Simulation summary

Calculations on a (01-16)-oriented surface of Co1 Fe6 Ir1 Pt1 (P-3m1) with DFT (r2SCAN) yield a surface energy per unit area of 2.3 J m⁻². Calculations on LuZrO3F (R-3m) with AFQMC on the volume (against r2SCAN) yield an auxiliary-field quantum Monte Carlo correction to the volume of 0.5 %. Calculations on Cr₂S₃ (chromium sesquisulfide) (Pbcn) with r2SCAN+rVV10 yield an average volume per atom of 16 Å^3/atom. Calculations on melilite-type Sr₂Al₂SiO₇ with DFT (r2SCAN) yield a shear elastic modulus of 57 GPa and a Young's modulus of elasticity of 146 GPa. Calculations on CoGe₂ (cobalt digermanide) (Cmce) with DFT (r2SCAN) yield a bulk modulus B_0 of 146 GPa. Calculations on As3 Sb1 Th3 (P4/nmm) with r2SCAN+rVV10 yield a magnetic moment of 0.0 Bohr magnetons per atom. With DFT (r2SCAN), we obtain for Ga1 N3 Sn1 Sr2 (Pnma) an E_f of -0.6 eV per atom. With DFT (r2SCAN), we obtain for B6 Er2 Mn3 Re4 (R-3m) (remark: 4f levels left out) a computed bandgap of 0.0 eV. With r2SCAN+rVV10, we obtain for Ir1 O4 Ru1 (Cmmm) a magnetic moment of 0.0 Bohr magnetons per atom. With DFT (r2SCAN), we obtain for Al1 Ga2 In1 O6 (P6₃/mcm) a ρ of 5.56 g/cm^3, a decomposition energy (negative if stable) of 183 meV/atom and a cohesion energy of 5.02 eV per atom. With r2SCAN+rVV10, we obtain for H2 N2 O4 Si3 (I-42d) a magnetic moment of 0.0 Bohr magnetons per atom. Calculations on NdInVN3 (Imm2) with DFT (r2SCAN) yield an average volume per atom of 14 Å^3/atom. With DFT (r2SCAN), we obtain for Ca2 Ge5 La3 (Pnma) an average volume per atom of 26 Å^3/atom. With DD-r2SCANH with spin-orbit coupling, we obtain for alpha-strontium hafnium selenide a computed bandgap of 1.1 eV. Calculations on Ag1 O4 Zn3 (P4₂/mmc) with DFT (r2SCAN) yield an E_f of -1.2 eV per atom. With r2SCAN+rVV10, we obtain for a (010)-oriented surface of Mo2 S7 Te1 (P1) a surface energy per unit area of 0.1 J m⁻². Calculations on Bi1 Cu1 Ni2 O6 (R3) with r2SCAN+U+rVV10 yield an average volume per atom of 11 Å^3/atom. With r2SCAN+U, we obtain for Cu1 F6 K1 Mn1 (P4₂/mmc) a shear elastic modulus of 32 GPa and a Young's modulus of elasticity of 82 GPa. Calculations on Ba5 S4 Te1 (P6₃/mmc) with r2SCAN+rVV10 yield a ρ of 4.51 g/cm^3, a decomposition energy (negative if stable) of 30 meV/atom and a cohesion energy of 4.93 eV per atom. Calculations on B2 C1 O5 (Cmc2₁) with DFT (r2SCAN) yield a bulk modulus B_0 of 181 GPa. With DFT (r2SCAN), we obtain for Ca4 Cr6 Li1 O26 Sr6 (P-3) an E_f of -2.7 eV per atom. Calculations on Ca2 S4 Sn1 (P-4) with r2SCAN+rVV10 yield a magnetic moment of 0.0 Bohr magnetons per atom. With DFT (r2SCAN), we obtain for Mg3CoFeS5 (P1) an average volume per atom of 21 Å^3/atom. Calculations on LiLa3HfTiO9 (P-1) with hybrid DFT (HSE06) yield a computed smallest valence-to-conduction band separation at the same k-point of 5.25 eV and a computed band gap in the presence of spin-orbit coupling of 5.24 eV. With r2SCAN+U, we obtain for Fe1 Mg1 Ni1 O6 Ru1 (R3) a computed bandgap of 1.1 eV. Calculations on Ge1 O6 Si2 (C2/c) with DFT (r2SCAN) yield a ρ of 3.24 g/cm^3, a decomposition energy (negative if stable) of 32 meV/atom and a cohesion energy of 5.95 eV per atom. With DFT (r2SCAN), we obtain for Ag2 Ge1 S3 (Cmc2₁) a bulk modulus B_0 of 56 GPa. With GW (G₀W₀@HSE06), we obtain for Cd3 Na2 S6 (P-4m2) (start: HSE06) a computed bandgap of 1.8 eV. With r2SCAN+U, we obtain for Mg4 Mo2 O9 (C2/c) an energy of the lowest non-altermagnetic order relative to the lowest altermagnetic order of -5.6 meV per magnetic atom. With DFT (r2SCAN), we obtain for Ag2 O2 Pd1 (Immm) a magnetic moment of 0.0 Bohr magnetons per atom. Calculations on MgZn2GaN3 (R3m) with DFT (r2SCAN) yield an average volume per atom of 11 Å^3/atom. Calculations on Ga2 Mo1 O5 (C2/c) with DFT (r2SCAN) (remark: the magnetic order is undecided) yield a maximum atomic magnetic moment μ_max of 1.14 μB, a J_s of 0.06 T, an absolute spin polarisation at the Fermi level of 8 % and a FM stabilisation energy against the most favourable competing order of 0.0 meV per magnetic atom.